First-principles data

O on Nb(110) under +2% strain | HSE06 (VASP, free layers: 2, k points: 12, layers: 4) | adsorption energy of atomic oxygen at 1/4 monolayer coverage: -5.10 eV | work function change at 1/4 ML: -0.24 eV
O* on the Ir(111)-supported Cu monolayer | r2SCAN (our DFT code) | adsorption energy of atomic oxygen at 1/4 monolayer coverage: -2.28 eV | differential O adsorption energy from 1/4 to 1/2 ML: -1.21 eV | ΔE$_{ads}$(O, 1/2 → 1 ML): 0.16 eV | work function change at 1/4 ML: 0.86 eV | O–surface stretching frequency at 1/4 ML: 427 1/cm
oxygen on a monolayer of Pd on Ru(0001) at -1.3% strain | BEEF-vdW (Quantum ESPRESSO, free layers: 2, k points: 12, layers: 4) | adsorption energy of atomic oxygen at 1/4 monolayer coverage: -0.53 eV
oxygen on a monolayer of Co on Ni on Cu(111) at +3% strain | the mean of r2SCAN and BEEF-vdW | adsorption energy of atomic oxygen at 1/4 monolayer coverage: -2.89 eV | energy change ΔE for reversing the order of the top two layers beneath an oxygen adlayer: 0.20 eV/atom
oxygen on a monolayer of Tc on Cu on Tc(0001) | the mean of r2SCAN and BEEF-vdW | adsorption energy of atomic oxygen at 1/4 monolayer coverage: -3.81 eV | differential O adsorption energy from 1/4 to 1/2 ML: -3.73 eV | ΔE$_{ads}$(O, 1/2 → 1 ML): -3.12 eV | work function change at 1/4 ML: -0.01 eV | O–surface stretching frequency at 1/4 ML: 474 1/cm | energy change ΔE for reversing the order of the top two layers beneath an oxygen adlayer: 0.17 eV/atom
O on Cu(111) under +9% strain | RPA (VASP, free layers: 2, k points: 12, layers: 4) | adsorption energy of atomic oxygen at 1/4 monolayer coverage: -2.10 eV | differential O adsorption energy from 1/4 to 1/2 ML: -0.87 eV
O adsorbed on monolayer Ni on Co(0001) under +1% strain | r2SCAN (VASP, free layers: 2, k points: 12, layers: 4) | adsorption energy of atomic oxygen at 1/4 monolayer coverage: -2.34 eV
O* on the Pd(111)-supported Mo monolayer | the mean of r2SCAN and BEEF-vdW | adsorption energy of atomic oxygen at 1/4 monolayer coverage: -4.08 eV | differential O adsorption energy from 1/4 to 1/2 ML: -4.08 eV | energy change ΔE for reversing the order of the top two layers beneath an oxygen adlayer: 0.92 eV/atom